We ran mBEEF on BeCd₂Te₃ (P3m1, no. 156) and found that its V/N is 31 Å^3/atom.

When LaY2Tl3Se6 (C2/m) is calculated with r2SCAN meta-GGA, the m_h* (harmonic average over directions) is 0.305 m0, the frequency of the highest optical mode at Γ in the computed cell is 183.1 cm^-1 and the mixing enthalpy with respect to R3̄m LaTlSe₂ and R3̄m YTlSe₂ is 4.642 meV atom⁻¹.

When GeSiO4 (I-4) (on the lattice of SnSiO4) is calculated with HSE06 hybrid DFT, the calculated band gap is 6.2 eV.

We ran HSE06 hybrid DFT on Pt₆CdAg₃ (Pm, no. 6) ((010) in-plane biaxial strain of +1.5%) and found that its electronic density of states near the Fermi level (within about 0.2 eV) is 0.420 states/eV per atom and its mean biaxial stress (tension positive) is 4.667 GPa.

When TaCu₃ (Pm3̄m, no. 221) is calculated with RPA@PBEsol (remark: doubtful: it includes the strain energy of another functional's geometry), the formation enthalpy is 0.4 eV per atom.

We ran HSE06 hybrid DFT on Rb₂K₃AgO₂Te (Pmm2, no. 25) ((100) in-plane biaxial strain of +1%) and found that its calculated minimum direct band gap is 2.606 eV.

When SnZrSSe3 (P3m1) is calculated with optB88-vdW, the V/N is 26 Å^3/atom.

We ran MS-B86bl on diniobium carbide (Nb₂C) (P3̄m1, no. 164) ((101̄0) in-plane biaxial strain of +2.4%) and found that its electronic density of states near the Fermi level (within about 0.2 eV) is 0.390 states/eV per atom, its mean Fermi speed is 3.915 10⁵ m/s, its strain energy per atom is 16.19 meV atom⁻¹ and its mean biaxial stress (tension positive) is 8.090 GPa.

When LaAuAlSi₂ (I4mm, no. 107) is calculated with GGA-PBEsol, the formation enthalpy is -0.6 eV per atom.

When Nb₄V₃Mo₂ (P3̄m1, no. 164) is calculated with PET-OMAD-S (machine-learned potential), the C44 is 51.17 GPa, the polycrystalline Poisson's ratio ν (Hill average) is 0.401, the polycrystalline longitudinal sound velocity is 5.119 km/s, the aggregate shear-wave velocity V_S is 2.084 km/s and the Debye temperature from elastic wave velocities is 281.6 K.

When calcium fluoride (CaF₂) (Fm3̄m, no. 225) (strained +3.38% in shear between [110] and [001]) is calculated with r2SCAN meta-GGA, the average nearest-neighbor distance is 2.329 Å, the shortest F–neighbor distance in the first coordination shell is 2.329 Å and the maximum first-shell bond length around fluorine is 2.383 Å.

When CdSn3Se4 (P4/mmm) is calculated with HSE06 hybrid DFT, the V/N is 26 Å^3/atom.

When Mg5CdHfO8 (Immm) is calculated with GGA-PBEsol, the average high-frequency dielectric constant is 3.695 and the zero-frequency electronic refractive index (directional average) is 1.922.

When Nb₈Ni₃Ru (C2/m, no. 12) ((001) in-plane biaxial strain of -1%) is calculated with PET-OMAD-S (machine-learned potential), the strain energy per atom is 1.918 meV atom⁻¹ and the mean biaxial stress (tension positive) is -2.052 GPa.

We ran Stillinger-Weber (force field) on Cd₃S₂Se (Imm2, no. 44) and found that its min. optical phonon freq. at Γ (imag. as negative) is 100.8 cm^-1.

When Hf₂RuPd (Fm3̄m, no. 225) is calculated with TM, the V/N is 17 Å^3/atom.

When In₃AlBi₄ (Pm, no. 6) is calculated with MACE-MPA-0 (machine-learned potential), the bulk elastic modulus is 34 GPa.

We ran PBEsol+DMFT on HfNbBN (R3m) and found that its largest lasting magnetic moment of any d shell in the paramagnetic regime is 0.056 Bohr magnetons, its largest instantaneous d-shell moment m_inst is 1.655 Bohr magnetons and its mass enhancement m*/m is 1.044.

When Ti2AgAl3 (Cmmm) is calculated with r2SCAN meta-GGA, the V/N is 16 Å^3/atom.

When CsKLa₂O₄ (P6̄m2, no. 187) is calculated with r2SCAN meta-GGA, the crystal density is 5.362 g/cm^3, the average nearest-neighbor distance is 2.601 Å, the lattice constant a is 3.736 Å, the length of lattice vector c is 13.16 Å and the average distance from the K site to its 6 nearest neighbors is 2.896 Å.

We ran HSE06 hybrid DFT on InGa2PAs2 (I-4m2) and found that its m_e* is 0.07 m0.

When Cs₂SrPb₂Se₄ (C2/m, no. 12) is calculated with r2SCAN meta-GGA, the lattice constant a is 19.09 Å, the unit cell dimension b is 4.357 Å, the length of lattice vector c is 9.075 Å, the crystal density is 5.388 g/cm^3, the average nearest-neighbor distance is 2.994 Å and the interaxial angle β in the conventional cell is 117.7 °.

We ran r2SCAN meta-GGA on H₂MgO₂ (Cm, no. 8) and found that its calculated band gap is 5.3 eV.

We ran r2SCAN meta-GGA on CuAgZnSiSTe3 (P1) (+1.6% biaxial strain in the (001) plane, other dimensions held) and found that its min. optical phonon freq. at Γ (imag. as negative) is 46.24 cm^-1.